Calculations on In2Ga2S2TeSe in Pm with HSE06 (remark: doubtful: it includes the strain energy of another functional's geometry) yield an enthalpy of mixing ΔH_mix from the Pmn21 end members InGaSSe and InGaSTe of 7.629 meV per atom.